Calculations on a Zn atom (bonded to 4 O; 3.15 Å from the defect) at an O vacancy (charge +2; the missing O was bonded to 2 In, 1 Ga and 1 Zn; nearest metals Ga at 2.1 Å, In at 2.4 Å, Zn at 2.6 Å, In at 2.8 Å and Zn at 3.2 Å) in InGaZnO4 in the amorphous state with r²SCAN (remark: such values missed their lab check; a learned potential made the glass; includes a lasting rearrangement of the glass) yield a nuclear quadrupole coupling constant C_Q of ⁶⁷Zn of 26.0 MHz and a quadrupolar asymmetry parameter ηQ of 0.23.